Calculated properties

melt-quenched amorphous InGaZnO4 (quench rate 3 K/ps), O atom (neighbours Ga at 1.86 Å (which has 4 O), Zn at 2.02 Å (4 O), Zn at 2.08 Å (4 O), Zn at 2.17 Å (4 O); 2.56 Å from the defect) at an O vacancy (charge +2; the missing O was bonded to 1 In and 2 Ga; nearest metals Ga at 2.4 Å, Zn at 2.7 Å, Ga at 2.7 Å, In at 2.8 Å and Zn at 2.8 Å), broadened by 1 eV, energy scale aligned to the experimental peak of ZnO | r²SCAN with a full core hole (remark: not checked against measurements; a learned potential made the glass) | O K-edge σ_abs at peak 1 of 3: 1.29 Mb | cross section at the 2nd of 3 maxima in the O K-edge NEXAFS: 0.40 Mb | O K-edge XANES intensity at the top of peak 3 of 3 (as a cross section): 0.43 Mb
amorphous In-Ga-O with In:Ga = 1:1, O atom (neighbours In at 2.09 Å (which has 5 O), In at 2.09 Å (5 O), In at 2.15 Å (6 O); 2.42 Å from the defect) at an O vacancy (charge +2; the missing O was bonded to 3 In and 1 Ga; nearest metals Ga at 2.0 Å, In at 2.3 Å, In at 2.5 Å, In at 2.7 Å and In at 3.3 Å), broadened by 1 eV, energy scale aligned to the experimental peak of ZnO | r²SCAN with half a core hole (remark: not checked against measurements; a learned potential made the glass) | O K-edge σ_abs at peak 1 of 3: 0.88 Mb | cross section at the 2nd of 3 maxima in the O K-edge NEXAFS: 0.98 Mb | O K-edge XANES intensity at the top of peak 3 of 3 (as a cross section): 0.97 Mb
amorphous In-Ga-Zn oxide (In:Ga:Zn = 1:3:2), O atom (neighbours Ga at 1.84 Å (which has 4 O), Ga at 1.84 Å (4 O), Zn at 2.00 Å (4 O)), defect-free, quenched sample 1, rearranged to a lower form, 1 eV broadening, energy scale calibrated to ZnO's measured peak | LAK with a full core hole on r²SCAN geometries (remark: not checked against measurements; a learned potential made the glass) | O K-edge σ_abs at peak 1 of 3: 1.12 Mb | cross section at the 2nd of 3 maxima in the O K-edge NEXAFS: 1.21 Mb | O K-edge XANES intensity at the top of peak 3 of 3 (as a cross section): 0.36 Mb
In-Ga-Zn oxide (amorphous, 1:1:2 metal atomic ratio), O atom (neighbours Zn at 1.89 Å (which has 4 O), Zn at 1.93 Å (4 O), Zn at 2.04 Å (4 O), Zn at 2.40 Å (5 O)), non-defective cell, melt-quench realization 2, spectrum broadened by 1 eV, photon energies calibrated using the experimental ZnO peak | r²SCAN with a full core hole (remark: not checked against measurements; a learned potential made the glass) | O K-edge σ_abs at peak 1 of 2: 1.19 Mb | cross section at the 2nd of 2 maxima in the O K-edge NEXAFS: 0.51 Mb
amorphous In-Zn-O with In:Zn = 1:3, O atom (neighbours Zn at 1.95 Å (which has 4 O), Zn at 2.00 Å (4 O), Zn at 2.02 Å (4 O), Zn at 2.12 Å (3 O); 3.7 Å from the defect) at an O vacancy (charge 0; the missing O was bonded to 2 In and 2 Zn; nearest metals In at 1.4 Å, Zn at 2.1 Å, In at 2.7 Å, Zn at 3.2 Å and Zn at 3.3 Å), broadened by 1 eV, energy scale aligned to the experimental peak of ZnO | LAK with a full core hole on r²SCAN geometries (remark: not checked against measurements; a learned potential made the glass; includes a lasting rearrangement of the glass) | O K-edge σ_abs at peak 1 of 2: 1.00 Mb | cross section at the 2nd of 2 maxima in the O K-edge NEXAFS: 0.35 Mb
In-Ga-Zn oxide (amorphous, 4:2:3 metal atomic ratio), O atom (neighbours Zn at 1.91 Å (which has 4 O), Zn at 2.04 Å (5 O), In at 2.12 Å (6 O)), quenched structure 4 without defects, reorganized into a lower-energy form, spectrum broadened by 1 eV, energy scale aligned using the measured ZnO peak | r²SCAN with a full core hole (remark: not checked against measurements; a learned potential made the glass) | O K-edge σ_abs at peak 1 of 2: 0.94 Mb | cross section at the 2nd of 2 maxima in the O K-edge NEXAFS: 0.47 Mb
amorphous In-Ga-O with In:Ga = 3:1, O atom (neighbours Ga at 1.86 Å (which has 5 O), In at 2.07 Å (5 O), In at 2.17 Å (6 O)), non-defective cell, melt-quench realization 4, spectrum broadened by 1 eV, photon energies calibrated using the experimental ZnO peak | r²SCAN with half a core hole (remark: not checked against measurements; a learned potential made the glass) | O K-edge σ_abs at peak 1 of 3: 1.01 Mb | cross section at the 2nd of 3 maxima in the O K-edge NEXAFS: 0.84 Mb | O K-edge XANES intensity at the top of peak 3 of 3 (as a cross section): 0.67 Mb
In-Ga-Zn oxide (amorphous, 2:1:1 metal atomic ratio), O atom (neighbours Ga at 1.82 Å (which has 4 O), Zn at 1.91 Å (4 O), In at 2.18 Å (6 O)), non-defective cell, melt-quench realization 3, spectrum broadened by 1 eV, photon energies calibrated using the experimental ZnO peak | r²SCAN with a full core hole (remark: not checked against measurements; a learned potential made the glass) | O K-edge σ_abs at peak 1 of 3: 0.89 Mb | cross section at the 2nd of 3 maxima in the O K-edge NEXAFS: 0.94 Mb | O K-edge XANES intensity at the top of peak 3 of 3 (as a cross section): 0.41 Mb
In-Ga-Zn oxide (amorphous, 3:1:2 metal atomic ratio), O atom (neighbours Ga at 1.83 Å (which has 5 O), Zn at 1.90 Å (4 O), In at 2.12 Å (6 O)), non-defective cell, melt-quench realization 4, spectrum broadened by 1 eV, photon energies calibrated using the experimental ZnO peak | LAK with a full core hole on r²SCAN geometries (remark: not checked against measurements; a learned potential made the glass) | O K-edge σ_abs at peak 1 of 4: 1.37 Mb | cross section at the 2nd of 4 maxima in the O K-edge NEXAFS: 0.67 Mb | O K-edge XANES intensity at the top of peak 3 of 4 (as a cross section): 0.47 Mb | σ_abs at the 4th of 4 O K-edge maxima: 0.44 Mb
amorphous Ga2O3, O atom (neighbours Ga at 1.84 Å (which has 5 O), Ga at 1.93 Å (6 O), Ga at 2.12 Å (5 O), Ga at 2.15 Å (5 O)), non-defective cell, melt-quench realization 1, spectrum broadened by 1 eV, photon energies calibrated using the experimental ZnO peak | r²SCAN with a full core hole (remark: not checked against measurements; a learned potential made the glass) | O K-edge σ_abs at peak 1 of 4: 1.24 Mb | cross section at the 2nd of 4 maxima in the O K-edge NEXAFS: 0.89 Mb | O K-edge XANES intensity at the top of peak 3 of 4 (as a cross section): 0.82 Mb | σ_abs at the 4th of 4 O K-edge maxima: 0.61 Mb
amorphous In-Zn-O with In:Zn = 1:1, O atom (neighbours Zn at 2.00 Å (which has 4 O), Zn at 2.06 Å (4 O), In at 2.16 Å (6 O), In at 2.32 Å (5 O)), non-defective cell, melt-quench realization 2, spectrum broadened by 1 eV, photon energies calibrated using the experimental ZnO peak | LAK with a full core hole on r²SCAN geometries (remark: not checked against measurements; a learned potential made the glass) | O K-edge σ_abs at peak 1 of 3: 0.93 Mb | cross section at the 2nd of 3 maxima in the O K-edge NEXAFS: 1.02 Mb | O K-edge XANES intensity at the top of peak 3 of 3 (as a cross section): 0.57 Mb
In-Ga-Zn oxide (amorphous, 1:3:6 metal atomic ratio), O atom (of a hydroxyl; neighbours Ga at 2.01 Å (which has 4 O), Zn at 2.07 Å (4 O), In at 2.27 Å (5 O); H at 1.013 Å; 1.01 Å from the defect) at interstitial H (charge +1; as a hydroxyl; nearest metals Ga at 2.4 Å, In at 2.6 Å, In at 2.6 Å, Zn at 2.7 Å and Zn at 2.9 Å), broadened by 1 eV, energy scale aligned to the experimental peak of ZnO | LAK with a full core hole on r²SCAN geometries (remark: not checked against measurements; a learned potential made the glass) | O K-edge σ_abs at peak 1 of 2: 0.97 Mb | cross section at the 2nd of 2 maxima in the O K-edge NEXAFS: 1.53 Mb
In-Ga-Zn oxide (amorphous, 3:1:1 metal atomic ratio), O atom (neighbours Zn at 1.97 Å (which has 4 O), In at 2.14 Å (6 O), In at 2.31 Å (6 O), In at 2.51 Å (6 O)), non-defective cell, melt-quench realization 1, spectrum broadened by 1 eV, photon energies calibrated using the experimental ZnO peak | r²SCAN with half a core hole (remark: not checked against measurements; a learned potential made the glass) | O K-edge σ_abs at peak 1 of 3: 1.09 Mb | cross section at the 2nd of 3 maxima in the O K-edge NEXAFS: 0.89 Mb | O K-edge XANES intensity at the top of peak 3 of 3 (as a cross section): 0.49 Mb